Computed values

Compound	Space group	Functional	Elastic constant C<sub>33</sub> [GPa]	Elastic constant C<sub>44</sub> [GPa]	Voigt-Reuss-Hill Poisson ratio ν<sub>VRH</sub>	Isotropic aggregate V<sub>P</sub> [km/s]	Transverse acoustic velocity v<sub>T</sub> in polycrystalline form [km/s]	Debye temperature from elastic constants [K]
Ag3Cu2	I4/mmm	DFT (PBEsol)	148.2	63.31	0.368	4.241	1.937	266.3